First-principles data

1. Li2BaHfO4 in I-42m: DFT (PBEsol) low-frequency dielectric constant 11
2. Cs2TeS2 in Cmc21: DFT (PBEsol) (remark: doubtful) low-frequency dielectric constant 10
3. KNbO3 in R-3: DFT (PBEsol) low-frequency dielectric constant 12 [experimental value: KNbO3 (Amm2): static permittivity 1000 (component relevant to r42)]
4. CuGaC4P2N2 in Cmm2: DFT (PBEsol) low-frequency dielectric constant 4